Computed values

Compound & Space group & Theory & Remark & ΔEf [eV/atom] \\
\hline
Mn6S4SeTe & Cm & PET-OMat-S (machine-learned potential) & not the ground state & -0.41 \\